Calculated properties

Within HSE06 on r2SCAN+rVV10 geometries, CuInP2S6-structured CuInP2S6 in the monolayer limit (at -2% biaxial strain, relaxed from a polar start, dipole pointing up) (remark: not checked against measurements) is found to have a vertical 2D polarization (up is positive) of 4.320 pC/m and an electrostatic potential jump across the slab, top minus bottom vacuum of 0.488 V.

a two-dimensional α-type In2Se3 monolayer (at -2% biaxial strain, relaxed from a polar start, fourfold metal below and sixfold above) was studied in HSE06 on r2SCAN+rVV10 geometries (remark: not checked against measurements; another form is lower than the polar one), where its vertical 2D polarization (up is positive) equals -12.64 pC/m and its electrostatic potential jump across the slab, top minus bottom vacuum equals -1.427 V.

monolayer Ga2S3 in the α-In2Se3 structure (at -1% biaxial strain, relaxed from a polar start, fourfold metal below and sixfold above) was studied in HSE06 on r2SCAN+rVV10 geometries (remark: not checked against measurements), where its vertical 2D polarization (up is positive) equals -15.00 pC/m and its electrostatic potential jump across the slab, top minus bottom vacuum equals -1.694 V.

monolayer Ga2Se3 in the α-In2Se3 structure (at +4% biaxial strain, relaxed from a polar start, fourfold metal below and sixfold above) was studied in HSE06 on r2SCAN+rVV10 geometries (remark: not checked against measurements; another form is lower than the polar one), where its vertical 2D polarization (up is positive) equals -10.64 pC/m and its electrostatic potential jump across the slab, top minus bottom vacuum equals -1.202 V.

Within HSE06 on r2SCAN+rVV10 geometries, a CuInP2S6-type monolayer of CuInP2Se6 (relaxed from a polar start, dipole pointing up) (remark: not checked against measurements; another form is lower than the polar one) is found to have a vertical 2D polarization (up is positive) of 3.320 pC/m and an electrostatic potential jump across the slab, top minus bottom vacuum of 0.375 V.